Simulation summary

Task: estimate the r²SCAN+U+rVV10 shifted to the HSE06 gap result for TiGeO3 in I4/m.
Answer: refractive index at 589 nm (across c) 2.33 and refractive index at 589 nm (along c) 2.35

Task: estimate the r²SCAN shifted to the HSE06 gap result for AuAlS2 in P63/mmc.
Answer: refractive index at 589 nm (across c) 2.71 and refractive index at 589 nm (along c) 2.98